Simulation summary

Within r2SCAN+rVV10, tetragonal Br5CdCsK2 (#140) is found to have a volume of 34 Å³ per atom.
Within r2SCAN + SOC, triclinic C14H16N2O6Zn (#2) is found to have a spin splitting of the valence band of 0.00 meV, a coefficient α of the SOC-induced valence-band spin splitting of 0.00 eV Å, a spin-orbit-induced spin splitting in the conduction band of 0.00 meV and a conduction-band spin-splitting coefficient α of 0.00 eV Å.
hexagonal As2HfTi (#186) was studied in DFT-r2SCAN, where its absorptive part of the interband relative permittivity at 0.5 eV equals 54, its absorptive part of the interband relative permittivity at 0.75 eV equals 45, its absorptive part of the interband relative permittivity at 1 eV equals 37, its absorptive part of the interband relative permittivity at 1.25 eV equals 31, its absorptive part of the interband relative permittivity at 1.5 eV equals 25 and its absorptive part of the interband relative permittivity at 2 eV equals 16.
rhombohedral BaF6Fe (#166) was studied in r2SCAN+U, where its absorptive part of the interband relative permittivity at 3 eV equals 0.26 and its absorptive part of the interband relative permittivity at 5 eV equals 2.2.